Simulation summary

Task: estimate the PBEsol+DMFT result for VF3 in Pm-3m.
Answer: max. long-lived d moment (PM state) 1.960 μB and largest instantaneous d-electron local moment 2.079 μB